Calculated properties

At the PBEsol ΔSCF on r²SCAN+rVV10 geometries level, a surface Hf atom (bonded to 6 O, and to Cl of the adsorbate; 1.3 Å below the adsorbate-free surface's top heavy atom) beside reacted HCl (split into Cl (on Hf) and H (on O)) on bare (-111) surface of monoclinic HfO<sub>2</sub> (coverage 0.76 per nm²) (remark: its lab check passed, but had no case like this; its calibration, in a metal, may not carry over; other products may be lower; less sure for a transition metal in a compound) shows a core-level Hf 4f7/2 binding energy (from the vacuum level of the adsorbate-free surface, calibrated to one measured line) of 21.34 eV.